Simulation summary

Crystal; Space group; Case; Method; Remark; Result
α-cristobalite SiO2(101) surface with 4.9 single silanol groups per nm²; -; "band of the rock of CH3 bonded to Si (mixed with the antisymmetric Si-C stretch of CH3 bonded to Si; the 2nd highest in wavenumber of 3 such; 2 modes per cell) at the reacting site before the step O-SiMe3* + AlMe2(OiPr) → O-AlMe(OiPr)* + SiMe4 (earlier: SiMe3(NMe2) binds at O-H and loses NMe2 as HNMe2), slab model with a cell area of 1.6 nm²"; r²SCAN+rVV10; such values missed their lab check in r2SCAN+rVV10; "intensity-weighted band centre (harmonic) 763 1/cm; harmonic band position after H → D exchange 622 1/cm"
otherwise H-covered Si(110); -; band of the antisymmetric deformation of GeH3 bonded to Ge (2 modes per cell) at the reacting site after the step GeH4(g) → GeH3* + H* (at two bonded surface atoms (bare Ge and bare Ge)), 1.3 nm² cell; rev-vdW-DF2; the product may have lower forms; intensity-weighted band centre (harmonic) 844 1/cm
(0001) surface of β-Si3N4 bearing 6.0 NH2 and 6.0 NH per square nanometer; -; band of the antisymmetric N-H stretch of hydrogen-bonded NH2 bonded to Hf and Si (one mode per cell) at the reacting site before the step N-HfCl3* + N2H4 → N-HfCl2(NHNH2)* + HCl (earlier: HfCl4 binds at N-H and loses Cl as HCl), slab model with a cell area of 1.5 nm²; r²SCAN+rVV10; such values missed their lab check in r2SCAN+rVV10; "harmonic vibrational frequency 3468 1/cm; harmonic band position after H → D exchange 2549 1/cm"
Ge(100)-(2×1), with one SH and one H on each dimer, and every SH on the same side of the row; -; band of the umbrella of CH3 bonded to Si (3 modes per cell) at the reacting site after the step S-H* + SiMe3(NMe2) → S-SiMe3* + HNMe2, 1.3 nm² cell; PBEsol; the product may have lower forms; intensity-weighted band centre (harmonic) 1205 1/cm
bare α-Al2O3(0001); -; "band of the antisymmetric Si-C stretch of CH3 bonded to Si (mixed with the rock of CH3 bonded to Si; skeletal bend at Si bonded to two C, N and O; the higher in wavenumber of 2 such; one mode per cell) at the reacting site after the step SiMe2(NMe2)2 → SiMe2(NMe2)* + NMe2*, 1.4 nm² cell"; PBEsol; "such values missed their lab check in r2SCAN+rVV10; other bonds also changed, which the equation doesn't show; the product may have lower forms"; harmonic vibrational frequency 808 1/cm
hydroxylated (-111) face of monoclinic-phase HfO2 with singly coordinated OH at 2.3 nm⁻² and bridging OH at 2.3 nm⁻²; -; "band of the bend of OH bonded to two Hf (the 2nd highest in wavenumber of 4 such; one mode per cell) at the reacting site after the step O-HfCl3* + H2O → O-HfCl2(OH)* + HCl (earlier: HfCl4 binds at O-H and loses Cl as HCl), slab model with a cell area of 1.3 nm²"; PBEsol; "such values missed their lab check in r2SCAN+rVV10; the product may have lower forms"; harmonic vibrational frequency 735 1/cm
amorphous InGaZnO4 with 6.9 OH per nm²; -; band of the twist of SiH2 bonded to N and O (one mode per cell) at the reacting site before the step O-SiH2(NEt2)* + H2O → O-SiH2(OH)* + HNEt2 (earlier: SiH2(NEt2)2 binds at O-H and loses NEt2 as HNEt2), 1.2 nm² cell; PBEsol; "such values missed their lab check in r2SCAN+rVV10; one small patch, and a learned potential made the glass"; harmonic vibrational frequency 797 1/cm
4H-SiC; P63mc; Mg on Si's site next to interstitial F, 4H polytype, charge -1, C1 but nearly Cs symmetry, local vibrational mode: the 2nd highest of 6 found about its light atoms, mostly of atoms other than the defect's F and Mg; r2SCAN; "the structure changed as it relaxed; further local modes may be missing; may lie within the host's longitudinal optical band"; "harmonic frequency 995 1/cm; harmonic frequency with ¹³C replacing one ¹²C atom 2.08 Å from the defect's Mg 976 1/cm"
bare Ir(111); -; "band of the C-H stretch of CH3 bonded to C (the higher in wavenumber of 2 such; one mode per cell) at the reacting site after the step Pt(MeCp)Me3 → Pt(MeCp)Me2* + Me*, 1.0 nm² cell"; PBEsol; "such values missed their lab check in r2SCAN+rVV10; other bonds also changed, which the equation doesn't show; the product may have lower forms"; harmonic vibrational frequency 2978 1/cm